compound	symmetry	method	result
Ca3Al2Se6	R3	optPBE-vdW	ΔH_f -1.43 eV/atom
Zn2SnSiAs4	I-4	HSE06	calculated minimum vertical band gap 1.385 eV
PtNi2Ga	I-4m2, No. 119	PBEsol	elastic modulus C12 183.0 GPa; elastic modulus C13 195.8 GPa; elastic modulus C33 274.9 GPa; elastic modulus C44 90.87 GPa; largest atomic spin magnetic moment 0.070 μ_B; Poisson's ratio from the Hill-averaged bulk and shear moduli 0.361
SrLa2HfO6	R3, No. 146	PBEsol	minimum optical phonon frequency ω_min at the Γ point (imaginary modes negative) 107.0 cm-1; mean electronic dielectric constant ε_∞ 4.391; static refractive index n(0) averaged over directions 2.095; double refraction (n_e − n_o) -0.056